First-principles data

interstitial H near the interface of SiO2 on Si0.5Ge0.5(001) strained to Si, 5.4 Å into the amorphous SiO2 from interface 1, bonded to 1 O at charge +1, bonded to 1 Si at charge -1 by r²SCAN (remark: one site in one model; its depth differs with its charge; the same calculation in HSE06 missed its lab check) -> transition level above valence band of Si0.5Ge0.5 (+1/-1) 0.14 eV
Ge vacancy near the interface of HfO2/SiO2 on Si0.5Ge0.5(001) pseudomorphically strained to Si, 1.7 Å into the Si0.5Ge0.5 from interface 1, the upper (001) face of Si0.5Ge0.5 against SiO2, at a site bonded to 4 Si by HSE06 (remark: one site in one model; includes a wider rearrangement of the stack; this method missed its lab check) -> transition level above valence band of Si0.5Ge0.5 (0/-1) 0.24 eV, transition level below conduction band of Si0.5Ge0.5 (0/-1) 0.50 eV, transition level above valence band of amorphous SiO2 (0/-1) 4.73 eV, transition level below conduction band of amorphous SiO2 (0/-1) 2.74 eV, transition level above valence band of amorphous HfO2 (0/-1) 3.95 eV, transition level below conduction band of amorphous HfO2 (0/-1) 1.60 eV